Compound, Case, Functional, Remark, Change in work function after coating (Δφ) [eV]
clean Cu(111), "ordered monolayer of the carboxylic acid C7HF5O2 (R-COOH → RCOO* + ½ H2, R = pentafluorophenyl), 2.6 molecules per square nanometre, with 1 in the computational cell", BEEF-vdW on rev-vdW-DF2 geometries, this kind of calculation missed its lab check; such changes were mostly too negative, 0.40